WZrSe4 (Cmm2) was studied in rev-vdW-DF2, where its DOS near EF (about ±0.2 eV) equals 0.569 states/eV per atom.
Within DFT (LDA), MgZnSiAl2 (I4mm) (remark: doubtful) is found to have a 193 nm refractive index of 0.297.
InGaSSe (P63mc) was studied in PBE0, where its theoretical Eg^dir equals 2.183 eV.
Within MACE-MPA-0 (machine-learned potential), CeNiSi (I4_1md) is found to have a formation energy per atom of -0.7 eV atom⁻¹.
Within DFT (r2SCAN), Gd2PdAl4Si2 (I4/mmm) is found to have a DOS near EF (about ±0.2 eV) of 0.341 states/eV per atom, a spin polarisation in the vicinity of the Fermi level of -8.85 % and a largest local spin magnetic moment μ_spin of 6.845 Bohr magnetons.
Within WC, Na3TeF (Pm-3m) (+1.5% biaxial strain in the (001) plane) is found to have a theoretical bandgap of 2.0 eV.
SrCu2O2 (I4_1/amd) (uniaxial [110] strain of +1.5%) was studied in DFT-PBEsol, where its volume equals 14 Å^3/atom.
CoPt6Ni (P4/mmm) was studied in DFT-PBEsol (remark: without LO-TO splitting), where its highest Γ-point phonon frequency equals 212 1/cm.
Ta4Ru2NiPdSn4 (I-4) was studied in hybrid DFT (HSE06) (remark: doubtful), where its hole effective mass mh* harmonically averaged over directions equals 0.561 m_0.
Within DFT-PBEsol, Ta4Mo3 (I4/mmm) (uniaxial [100] strain of -2%) is found to have a volume of 16 Å^3/atom.
perovskite-type Mn4C (Pm-3m) (uniaxial [001] strain of +2.4%) was studied in DFT (LDA) (remark: doubtful: the run may have ended in a false, metastable or unconverged electronic or spin state), where its DOS near EF (about ±0.2 eV) equals 1.132 states/eV per atom, its spin polarisation in the vicinity of the Fermi level equals 0.54 % and its largest local spin magnetic moment μ_spin equals 0.985 Bohr magnetons.
Within DFT (LDA), CaPt2ZnGe (P4/nmm) (same cell size and shape as CaPt2ZnSi) is found to have a DOS near EF (about ±0.2 eV) of 0.485 states/eV per atom.